Calculated properties

crystal, symmetry, case, functional, remark, result
amorphous phase of In-Ga-Zn-O with 5:1:6 cation stoichiometry, -, "O atom (neighbours Zn at 1.90 Å (which has 4 O), Zn at 1.91 Å (4 O), Zn at 1.98 Å (4 O)), defect-free, melt-quenched sample 3, broadened by 1 eV, energy scale aligned to the experimental peak of ZnO", r2SCAN with half a core hole, such values missed their lab check; a learned potential made the glass, "photon energy at which the O K-edge absorption cross section first reaches 0.25 Mb 531.62 eV; centroid energy of the O K-edge absorption spectrum between 528 and 548 eV 538.44 eV; E_peak (O K-edge XAS, peak 1 of 3) 533.7 eV; O K-edge NEXAFS peak energy (2nd peak out of 3) 536.0 eV; position of the 3rd of 3 oxygen K-edge X-ray absorption peaks 543.7 eV"
WSi2, "I4/mmm, tetragonal", Si-site Cu, optB86b-vdW on r2SCAN geometries, not checked against measurements; may not be converged with the cell's size, solution energy of Cu relative to bulk Cu and bulk Si 1.03 eV
"a single Cu adatom at an A step (with a square microfacet), with Ta in every second site of its edge, of Cu(111)", -, -, transition-state theory on RPBE with r2SCAN+rVV10's prefactor, the same calculation in r2SCAN+rVV10 missed its lab check on barriers; the added element's arrangement is assumed, "k_hop,down per path (T = 25 °C) 3e+08 s⁻¹; k_hop,down per path (T = 100 °C) 1.9e+09 s⁻¹; k_hop,down per path (T = 250 °C) 1.5e+10 s⁻¹; k_hop,down per path (T = 400 °C) 4.7e+10 s⁻¹"
ordered Hf0.5Zr0.5O2, "Pc, monoclinic", "Zr-site Al, polar orthorhombic phase, Hf and Zr in alternate (001) planes, charge 0, spin 1/2, about C1 symmetry, nucleus: O with 1 Al at 1.99 Å, 1 Zr at 2.04 Å and 1 Hf at 2.15 Å, 2.45 Å from the atom with the most spin", r2SCAN on HSE06 geometries, "a lower, rearranged state exists", e²qQ/h for ¹⁷O -1.61 MHz; spin-up minus spin-down electron count in the atom's Voronoi cell 0.139 electrons
substitutional W at the Mo site 0.6 Å below the Si-terminated Mo3Si(110) surface, -, -, BEEF-vdW on rescaled rev-vdW-DF2 geometries, the same calculation in rev-vdW-DF2 missed its lab check on pure metals, E_f(W_Mo) with respect to solid W and Mo 0.41 eV; segregation energy ΔE_seg referenced to a like site 4.1 Å beneath the surface (negative values favour this site) 0.05 eV
bare Mo(110) vs. a-TiO2 (4.1 OH/nm²), -, "initial uptake of MoCl5 after the inhibitor pyridine (100 Pa; a full layer wherever it stays), precursor gas at 10 Pa", transition-state theory on r2SCAN+rVV10 (no better than guessing on published processes), "this method missed its lab check on sticking probabilities; first steps on ideal surfaces, not a film's selectivity; one patch of a glass that a learned potential made; this approach missed its lab check on selectivity; uptake on Mo(110) may be too high", log10 of the uptake rate ratio of Mo(110) to TiO2 at 250 °C 0.0; log10 of the uptake rate ratio of Mo(110) to TiO2 at 400 °C 0.1
"thermal ALD of Ir on Ir(111) from IrH(PF3)4, then NH3, then H2", -, "doses: 10 Pa for 2 s then 100 Pa for 10 s then 100 Pa for 10 s, with 5 s purges", a mean-field microkinetic model on r2SCAN+rVV10//rev-vdW-DF2 (worse than guessing on published processes), "this model missed its lab check; unlimited, CVD-like growth from an endless supply of gas; not yet steady", net Ir deposition per ALD cycle at 200 °C 0.37 atoms/nm²; net Ir deposition per ALD cycle at 300 °C 0.39 atoms/nm²
a-Ta2O5 with a surface OH coverage of 4.7 per nm², -, "reaction [C4H9S]* + HfCl4 → Cl* + [C4H9S]HfCl3 at a full inhibitor layer of butanethiol (bound by BuSH + OH* → C4H9S* + H2O; 3.1 per nm²), 1.27 nm² supercell, gas pressure 10 Pa", transition-state theory on r2SCAN+rVV10, "not checked against measurements; a lower path may exist; from a constrained structure, not a true saddle; one patch of a glass that a learned potential made; the products lie above the transition state; the slab has a lower form; the top may be a constrained point on the way into the layer; with estimated vibrations", "lg(A/s⁻¹) for the forward reaction of the adsorbed reactant, T = 250 °C 13.1; log10[k(250 °C)/s⁻¹] for the adsorbed precursor state reacting 1.2"
silicon-doped wurtzite GaN (18.8% of the cation sites) with 6.25% compensating cation vacancies, -, "zero stress, one Ga36Si9N48 special quasirandom structure (SQS), single-domain", r2SCAN+rVV10, not checked against measurements, elastic constant C11 349 GPa; elastic constant C12 125 GPa; elastic constant C13 90 GPa; elastic constant C33 375 GPa; elastic constant C44 95 GPa
InAs (F-43m) with Al on 6.25% of the In sites (1.1×10²¹ cm⁻³), -, "periodic array of neutral dopants, at the undoped r2SCAN+rVV10 lattice, no spin-orbit coupling", r2SCAN meta-GGA, not checked against measurements, "change in VBM energy due to doping, with the host atom cores as reference -0.041 eV; unfolded spectral weight of the valence band maximum 97 %; projection of the VBM state onto Al 0.6 %; ΔE_C on doping (host-core aligned) 0.023 eV; Bloch character retained by the conduction band edge 100 %; aluminum character of the conduction band edge 2.1 %"
CoSi2, Fm-3m, "jump of one host Co atom into a neighboring Co vacancy, 3.76 Å jump with fractional vector 0, 0.5, 0.5", r2SCAN + a wind-force scattering model, this method missed its lab check; its sign is often wrong in transition metals; the jump passes through an intermediate minimum, electron-wind coefficient K = Z*_wind ρ for current along the jump (negative for a push along the electron flow) -524 uOhm cm
the aqueous cleavage of the Si-N bond of Si(NH2)2F-NHSiH3 (a cluster model of silicon nitride) by H3PO4, -, "2 further explicit waters, etchant at 1 mol/L, associative path", LC-ωPBE-D3(BJ)/SMD//B3LYP-D4, "this method missed its lab check; the change with temperature is unreliable; probably overstates the barrier, as another protonated group would leave first; ωB97M-V's Si-N barriers are far below those from measured etch rates", per-bond log10 TST rate (rate in s⁻¹) for 1 M etchant at T = 80 °C 9.2; per-bond log10 TST rate (rate in s⁻¹) for 1 M etchant at T = 160 °C 9.7
(31-44) twin boundary in WC-type MoP, -, -, RPBE, not checked against measurements, GBE (grain boundary energy) 1.465 J m⁻²
amorphous In-Ga-Zn oxide (In:Ga:Zn = 3:1:2), -, "O atom (bonded to 1 In and 2 Zn; 2.60 Å from the defect) at an O vacancy (charge +2; the missing O was bonded to 2 In and 2 Zn; nearest metals Zn at 1.9 Å, In at 2.2 Å, In at 2.3 Å, Zn at 2.5 Å and In at 3.6 Å)", LAK on r2SCAN geometries, such values missed their lab check; a learned potential made the glass, ¹⁷O quadrupolar coupling constant C_Q 2.51 MHz
gaseous Rh(CO), -, name: carbonylrhodium, ωB97M-V//ωB97X-D3(BJ), "not checked against measurements; unsure, as CCSD(T) disagrees", electron affinity (vertical) 0.70 eV; AEA 0.85 eV; vertical detachment energy (VDE) of the anion 1.10 eV
a-SiO2 with a surface OH coverage of 4.1 per nm², -, "reaction O-H* + Mo(NtBu)2(NMe2)2 → O-Mo(NtBu)2(NMe2)* + HNMe2 (Mo(NtBu)2(NMe2)2 = bis(tert-butylimido)bis(dimethylamido)molybdenum) at a full inhibitor layer of trimethoxy(propyl)silane (bound by Si(nPr)(OMe)3 + H* → SiC5H13O2* + CH4O; 2.8 per nm²), less one molecule per cell,, 1.45 nm² supercell, gas pressure 10 Pa", transition-state theory on rev-vdW-DF2//r2SCAN+rVV10, not checked against measurements; one patch of a glass that a learned potential made; the slab has a lower form; with estimated vibrations, "log10 of the net rate per site in s⁻¹ at 150 °C, ignoring competing reactions -7.5; log10 of the net rate per site in s⁻¹ at 250 °C, ignoring competing reactions -7.2; log10 of the net rate per site in s⁻¹ at 350 °C, ignoring competing reactions -6.9"